Calculated properties

LAK on r2SCAN geometries predicts that Ta-doped β-Ga2O3 (C2/m, 8.33% of Ga sites substituted, 3.2×10²¹ cm⁻³) (periodic array of neutral dopants, site beside 6 O, at the undoped r2SCAN lattice, site symmetry m, no spin-orbit coupling) (remark: not checked against measurements; dopant states pin the Fermi level, so the carrier count is an estimate) has a band center of the lowest majority-spin Ta d-derived CB state above the valence-band maximum of 3.75 eV, a minimum energy of the lowest spin-majority Ta d level in the CB, measured from the valence band maximum of 3.44 eV, a maximum energy of the lowest majority-spin Ta d-like conduction-band resonance above E_VBM of 3.93 eV, a fractional occupation of the lowest-energy majority-spin Ta d level in the CB of 100 % and a Ta site-projected fraction of the lowest majority-channel Ta d-like CB state of 76 %.